Computed values

rVV10 gives monoclinic MnNi₂S₆ [C2/m, no. 12] a VRH shear modulus G of 14.06 GPa, a polycrystalline Young's modulus (Hill) of 38.12 GPa, a largest atomic spin magnetic moment of 2.729 μB and an isotropic Poisson ratio (VRH) of 0.356.

Stillinger-Weber (force field) gives monoclinic ordered Hg₀.₂Zn₀.₈S₀.₂Te₀.₅Se₀.₃ [C2, no. 5] a VRH shear modulus G of 26.86 GPa, a polycrystalline Young's modulus (Hill) of 71.25 GPa, an ω_max(Γ) of the simulation cell of 411.5 cm^-1, an enthalpy of mixing ΔH_mix from the I4̄m2 end members HgZn₄SSe₄ and HgZn₄STe₄ of 8.520 meV atom⁻¹, an isotropic Poisson ratio (VRH) of 0.327 and a longitudinal sound velocity vl (polycrystalline) of 4.179 km s⁻¹.

SevenNet-0 (machine-learned potential) predicts that tetragonal ordered NaIn₀.₅Ga₀.₅S₂ [I4̄, no. 82] (remark: doubtful: it relaxed to a cell whose proportions differ from the given one's by over 8%) has a VRH shear modulus G of 10.06 GPa, a polycrystalline Young's modulus (Hill) of 27.30 GPa, a C11 of 54.88 GPa, a C12 of 27.12 GPa, a C13 of 29.09 GPa and a C33 of 29.48 GPa.

MACE-MPA-0 (machine-learned potential) predicts that KIrS2 [R-3m] has a VRH shear modulus G of 35.67 GPa, a polycrystalline Young's modulus (Hill) of 90.68 GPa, a C11 of 150.9 GPa, a C12 of 41.17 GPa, a C13 of 35.14 GPa and a C33 of 89.59 GPa.

SevenNet-l3i5 (machine-learned potential) predicts that Fe9Se7S [F-43m] has a VRH shear modulus G of 16.37 GPa, a polycrystalline Young's modulus (Hill) of 45.40 GPa, an ω_max(Γ) of the simulation cell of 345.2 cm^-1, an enthalpy of mixing ΔH_mix from the Fm3̄m end members Fe₉Se₈ and Fe₉S₈ of 7.613 meV atom⁻¹, an isotropic Poisson ratio (VRH) of 0.387 and a longitudinal sound velocity vl (polycrystalline) of 3.665 km s⁻¹.

SevenNet-l3i5 (machine-learned potential) gives Zn2GeSi2O8 [C2/m] a VRH shear modulus G of 41.90 GPa, a polycrystalline Young's modulus (Hill) of 106.3 GPa, an isotropic Poisson ratio (VRH) of 0.269, a longitudinal sound velocity vl (polycrystalline) of 5.538 km s⁻¹, a transverse acoustic velocity vT in polycrystalline form of 3.115 km s⁻¹ and a θD from the mean sound velocity of 457.6 K.

SevenNet-0 (machine-learned potential) gives orthorhombic CsIO₃ [Pmn2₁, no. 31] a VRH shear modulus G of 10.04 GPa, a polycrystalline Young's modulus (Hill) of 25.08 GPa, an isotropic Poisson ratio (VRH) of 0.249, a longitudinal sound velocity vl (polycrystalline) of 2.533 km s⁻¹, a transverse acoustic velocity vT in polycrystalline form of 1.465 km s⁻¹ and a θD from the mean sound velocity of 173.2 K.

SG4 gives hexagonal Ta₃VN₄ [P6̄m2, no. 187] a VRH shear modulus G of 253.5 GPa, a polycrystalline Young's modulus (Hill) of 614.9 GPa, a C11 of 660.6 GPa, a C12 of 206.4 GPa, a C13 of 155.5 GPa and a C33 of 867.5 GPa.

HSE06 gives MgLuNO [P4/mmm] a VRH shear modulus G of 131.9 GPa, a polycrystalline Young's modulus (Hill) of 314.1 GPa, a C11 of 332.5 GPa, a C12 of 57.12 GPa, a C13 of 94.11 GPa and a C33 of 375.3 GPa.

MACE-MPA-0 (machine-learned potential) gives orthorhombic Au₅Ag₆Ga [Immm, no. 71] a VRH shear modulus G of 21.43 GPa, a polycrystalline Young's modulus (Hill) of 59.77 GPa, an isotropic Poisson ratio (VRH) of 0.395, a longitudinal sound velocity vl (polycrystalline) of 3.057 km s⁻¹, a transverse acoustic velocity vT in polycrystalline form of 1.276 km s⁻¹ and a θD from the mean sound velocity of 164.3 K.

PET-OMAD-S+D3(BJ) (machine-learned potential) predicts that monoclinic MgZnGaPN₄ [Pc, no. 7] has a VRH shear modulus G of 90.44 GPa, a polycrystalline Young's modulus (Hill) of 232.5 GPa, an ω_max(Γ) of the simulation cell of 926.4 cm^-1, an enthalpy of mixing ΔH_mix from the Pmn21 end members Mg₂GaPN₄ and Zn₂GaPN₄ of -6.682 meV atom⁻¹, an isotropic Poisson ratio (VRH) of 0.285 and a longitudinal sound velocity vl (polycrystalline) of 7.895 km s⁻¹.

EAM (force field) gives Ti5CuNi2 [I4/mmm] a VRH shear modulus G of 32.23 GPa, a polycrystalline Young's modulus (Hill) of 88.49 GPa, an ω_max(Γ) of the simulation cell of 359.4 cm^-1, an isotropic Poisson ratio (VRH) of 0.373, a longitudinal sound velocity vl (polycrystalline) of 5.277 km s⁻¹ and a transverse acoustic velocity vT in polycrystalline form of 2.377 km s⁻¹.

B3LYP predicts that rhombohedral CaCu₃Si₃GeO₁₂ [R3̄, no. 148] has a VRH shear modulus G of 164.0 GPa, a polycrystalline Young's modulus (Hill) of 403.5 GPa, a largest atomic spin magnetic moment of 0.726 μB, an enthalpy of mixing ΔH_mix from the Im3̄ end members CaCu₃Ge₄O₁₂ and CaCu₃Si₄O₁₂ of 6.256 meV atom⁻¹, an isotropic Poisson ratio (VRH) of 0.230 and a longitudinal sound velocity vl (polycrystalline) of 9.247 km s⁻¹.

PET-MAD-S 1.6 (machine-learned potential) gives orthorhombic Y₂PdAuAl₄ [Amm2, no. 38] a VRH shear modulus G of 57.13 GPa, a polycrystalline Young's modulus (Hill) of 141.8 GPa, an isotropic Poisson ratio (VRH) of 0.241, a longitudinal sound velocity vl (polycrystalline) of 5.122 km s⁻¹, a transverse acoustic velocity vT in polycrystalline form of 2.990 km s⁻¹ and a θD from the mean sound velocity of 369.1 K.

PBEsol gives Lu2C3N6 [R32] a VRH shear modulus G of 27.66 GPa, a polycrystalline Young's modulus (Hill) of 75.13 GPa, a C11 of 90.86 GPa, a C12 of 57.01 GPa, a C13 of 84.66 GPa and a C33 of 295.5 GPa.

SevenNet-l3i5 (machine-learned potential) gives Mg2Zr2PdPt3 [Imm2] a VRH shear modulus G of 25.65 GPa, a polycrystalline Young's modulus (Hill) of 72.23 GPa, an ω_max(Γ) of the simulation cell of 299.0 cm^-1, an enthalpy of mixing ΔH_mix from the P63/mmc end members MgZrPd₂ and MgZrPt₂ of -8.502 meV atom⁻¹, an isotropic Poisson ratio (VRH) of 0.408 and a longitudinal sound velocity vl (polycrystalline) of 3.974 km s⁻¹.

MACE-MPA-0 (machine-learned potential) predicts that monoclinic ordered Mg₀.₇₅Cd₀.₁₂₅Zn₀.₁₂₅O [C2/m, no. 12] has a VRH shear modulus G of 82.88 GPa, a polycrystalline Young's modulus (Hill) of 209.3 GPa and an isotropic Poisson ratio (VRH) of 0.263.

rev-vdW-DF2 predicts that trigonal AlSCl [P3m1, no. 156] has a VRH shear modulus G of 14.91 GPa, a polycrystalline Young's modulus (Hill) of 37.98 GPa, a C11 of 88.14 GPa, a C12 of 26.56 GPa, a C13 of 6.48 GPa and a C33 of 32.71 GPa.

PET-OMAD-S (machine-learned potential) predicts that trigonal TaWN [P3m1, no. 156] has a VRH shear modulus G of 86.79 GPa, a polycrystalline Young's modulus (Hill) of 237.6 GPa, a C11 of 398.2 GPa, a C12 of 211.6 GPa, a C13 of 271.3 GPa and a C33 of 435.8 GPa.

MACE-MPA-0 (machine-learned potential) predicts that hexagonal Ta₂V₃Sn [P6₃/mmc, no. 194] has a VRH shear modulus G of 76.28 GPa, a polycrystalline Young's modulus (Hill) of 200.9 GPa, a C11 of 279.6 GPa, a C12 of 132.2 GPa, a C13 of 131.1 GPa and a C33 of 297.2 GPa.

rigid-ion Morse (force field) gives orthorhombic TiSi₃O₈ [Immm, no. 71] a VRH shear modulus G of 130.8 GPa, a polycrystalline Young's modulus (Hill) of 339.2 GPa, an enthalpy of mixing ΔH_mix from the P42/mnm end members TiO₂ and SiO₂ of 42.79 meV atom⁻¹, an isotropic Poisson ratio (VRH) of 0.297, a longitudinal sound velocity vl (polycrystalline) of 10.56 km s⁻¹ and a transverse acoustic velocity vT in polycrystalline form of 5.678 km s⁻¹.

MACE-MPA-0+D3(BJ) (machine-learned potential) gives monoclinic Ca₂HgBr₆ [C2/m, no. 12] a VRH shear modulus G of 8.38 GPa, a polycrystalline Young's modulus (Hill) of 21.77 GPa and an isotropic Poisson ratio (VRH) of 0.299.

PET-OMat-S (machine-learned potential) predicts that tetragonal Ni₄CuAl₃ [P4/mmm, no. 123] has a VRH shear modulus G of 49.40 GPa, a polycrystalline Young's modulus (Hill) of 134.5 GPa, a C11 of 172.4 GPa, a C12 of 158.6 GPa, a C13 of 149.4 GPa and a C33 of 195.8 GPa.

MACE-MPA-0 (machine-learned potential) predicts that monoclinic ordered Cs₁.₅K₀.₅AgSb₀.₅As₀.₅ [Pm, no. 6] has a VRH shear modulus G of 5.59 GPa, a polycrystalline Young's modulus (Hill) of 14.92 GPa, an ω_max(Γ) of the simulation cell of 204.5 cm^-1, an enthalpy of mixing ΔH_mix from the Pm end members Cs₃KAg₂Sb₂ and Cs₃KAg₂As₂ of -1.475 meV atom⁻¹, an isotropic Poisson ratio (VRH) of 0.335 and a longitudinal sound velocity vl (polycrystalline) of 2.229 km s⁻¹.